Simulation summary

diffusion of platinum in bulk copper
functional: RPBE
remark: the same calculation in r2SCAN missed its lab check
migration barrier of the pair of substitutional Pt and a vacancy on Cu sites: 1.09 eV